First-principles data

1. Ge6Rh7Tm4(100) surface (space group Im-3m, cubic): DFT-r2SCAN γ_surf 1.89 J/m²
2. AgCa2ClO2(0001) surface (space group R-3m, rhombohedral): DFT-r2SCAN γ_surf 0.62 J/m²